{"formula": "second transition state in the aqueous cleavage of the Sn-O bond of Sn(CH3)(OH)2-OSn(OH)2CH3 (a cluster model of a tin-oxo resist) by oxalic acid", "case": "3 further explicit waters, etchant at 1 mol/L, a path on which the metal first binds the new group; at this point: Sn-O forms", "xc": "B3LYP-D4/C-PCM", "remark": "the vibrations don't confirm a saddle", "imaginary frequency magnitude [cm-1]": 21}
{"formula": "InH2Cl + H2 → InH3 + HCl TS (protolysis, gas phase)", "case": "singlet path", "xc": "ωB97X-D3(BJ)", "imaginary frequency magnitude [cm-1]": 984, "length of the extra indium-hydrogen bond connecting the two reaction partners [Å]": 2.13, "Mayer bond index of the additional In–H bond joining the two reactants": 0.13, "Hirshfeld group charge Q of the atoms originating from the first reactant [e]": 0.04}